Calculated properties

At the PBEsol level, NbRu2Li [Fm-3m] shows a density of states within about 0.4 eV of the Fermi energy of 0.773 states/eV per atom. According to PBEsol, W2Ta5Mo [P4/mmm, #123] has a density of states within about 0.4 eV of the Fermi energy of 0.902 states/eV per atom and a WMo3–WTa3 mixing energy (Fm-3m endmembers as reference) of -60.96 meV atom⁻¹. According to PBEsol, CaPtNiGe2 [F222, #22] has a volume per atom of 17.4 A^3/atom. At the MACE-MPA-0 (machine-learned potential) level, Au2HgO4 [I4_1/a, #88] shows a bulk modulus K of 86 GPa. According to HSE12s, a neutral Si-on-Ni antisite (Si_{Ni}) (4-fold site) in La2RuNi3Si4 [P-4m2, #115] (periodic cell with 30 atoms) has a density of states within about 0.4 eV of the Fermi energy of 0.370 states/eV per atom. According to rVV10, a neutral vacant Te site (Va_{Te}) (site 1 of 5) in Zr2Pd3Te10 [P-1, #2] (30-atom simulation cell, with respect to the elemental phases) has an E_form of 1.20 eV. At the EV93 level, BaSrMgIn [F-43m, #216] shows a calculated E_gap of 0.00 eV. At the r2SCAN level, ordered Mg0.4Hg0.6Te0.3S0.5Se0.2 [C2, #5] shows a harmonic mean of the directional hole effective masses of 0.300 m_0 and a Mg2Hg3S4Se–Mg2Hg3Te4Se mixing energy (I-4m2 endmembers as reference) of 26.46 meV atom⁻¹. According to PBEsol, the (10-10) surface of MgCuP [P63mc] (10.2 Å film) has an electron work function of 4.33 eV. At the AM05 level, SrCaCo4Ga3B [C2, #5] (remark: doubtful: it includes the strain energy of another functional's geometry) shows an enthalpy of formation of -0.20 eV per atom. According to r2SCAN, Sc2In3GaN6 [Pm] has a cell length a of 5.580 Å, a cell length b of 3.205 Å and a c-axis length of 7.857 Å. According to HSE06, the neutral In self-interstitial (In_{i}) in Y4InSnC2 [P-6m2, #187] (periodic cell with 32 atoms) has a density of states within about 0.4 eV of the Fermi energy of 0.308 states/eV per atom. At the HSE06 level, 2H-WSe2 shows a calculated largest Eg near the Fermi energy of 1.514 eV and a calculated E_LUMO − E_HOMO of 1.514 eV. In experiments on it, the band gap is 1.2 eV (2H, bulk, indirect). According to HSE03, the (100) surface of Pd8Al2Sb [C2/m] (19.8 Å film) has a calculated E_gap of 0.00 eV. According to PBEsol, Rh2Pt(0001) [P-3m1, #164] (13.2 Å slab) has a density of states within about 0.2 eV of the Fermi energy of 1.719 states/eV per atom. At the MACE-MPA-0 (machine-learned potential) level, Fe2PdNi2 [P4/mbm, #127] shows a C44 of 78.48 GPa, a polycrystalline Poisson's ratio ν (Hill average) of 0.320, a polycrystalline longitudinal elastic wave velocity vl of 5.379 km s⁻¹, a transverse acoustic velocity vT in polycrystalline form of 2.769 km s⁻¹ and an elastic Debye temperature θD of 395.7 K. At the WC level, the (100) surface of Ba2GaAsP [Pmmn] (6.4 Å film) shows an electron work function of 2.70 eV. At the HSEsol level, a neutral vacant Ge site (Va_{Ge}) in Sc3ZnAl3Ge2 [P31m, #157] (periodic cell with 27 atoms) shows a density of states within about 0.4 eV of the Fermi energy of 0.412 states/eV per atom. According to HSE06, Ba2CuGe2O7 [P-42_1m, #113] (remark: doubtful) has a calculated largest Eg near the Fermi energy of 3.644 eV. According to vdW-DF3-opt1, a neutral P vacancy (next to 1 Al and 3 In) in InAl3P3As [R3m] (32-atom cell) has a calculated largest Eg near the Fermi energy of 0.346 eV and a calculated E_LUMO − E_HOMO of 0.000 eV. At the PBEsol level, ScNiPt4 [Cmmm, #65] shows a calculated E_gap of 0.00 eV. At the r²SCAN+rVV10 level, Bi substituting for In (site 1 of 2) in bixbyite In2O3 [Ia-3] (1 in 16) shows a ΔE_sub of 1.98 eV. According to HSE06, TiNb2Sn(110) [F-43m, #216] (9.3 Å slab) has an electron work function of 4.33 eV. At the SG4 level, Ti2Rh [I4/mmm, #139] shows a density of states within about 0.4 eV of the Fermi energy of 0.628 states/eV per atom. According to r2SCAN, Bi-site Pb (Pb_{Bi}) (5-fold site) in Ba2SrPd4Bi3 [C222, #21] (1 out of 9) has a ΔE_sub of 0.30 eV. According to PBEsol+DMFT, a nanosheet of CoSe2 [P-3m1, #164] (thickness 1 layer) has a max. long-lived d moment (PM state) of 0.190 μ_B, a maximum equal-time d-shell moment of 1.369 μ_B and a ratio of the quasiparticle effective mass to the band mass of 1.250. According to PBEsol, Zr3PdHg4 [I4/mmm] has a density of states within about 0.4 eV of the Fermi energy of 0.940 states/eV per atom, a Voigt–Reuss–Hill shear modulus of 32.37 GPa, a VRH-averaged elastic modulus E of 88.93 GPa, a frequency of the highest optical mode at Γ in the computed cell of 203.8 cm-1, a polycrystalline Poisson's ratio ν (Hill average) of 0.374 and a polycrystalline longitudinal elastic wave velocity vl of 3.617 km s⁻¹. According to PBEsol+U, a neutral vacant Mn site (Va_{Mn}) in CaMg2MnSe4 [Fmmm, #69] (periodic cell with 32 atoms) has a calculated largest Eg near the Fermi energy of 1.114 eV and a calculated E_LUMO − E_HOMO of 0.000 eV. According to r2SCAN, Ge substituting for Ga in Y2Ir3Ga [R-3m] (1 in 4) has a density of states within about 0.4 eV of the Fermi energy of 0.578 states/eV per atom. According to r²SCAN+SOC, ordered LaFeGe0.5Si0.5 [P4mm, #99] has a density of states within about 0.4 eV of the Fermi energy of 0.826 states/eV per atom. According to r²SCAN+SOC, Nb5Bi(100) [Cmmm, #65] (9.2 Å slab) has an electron work function of 4.36 eV. At the r2SCAN level, a (100)-oriented slab of W5Mo4 (ca. 9 Å thick, outermost tungsten exchanged for ruthenium) shows an electron work function of 4.04 eV.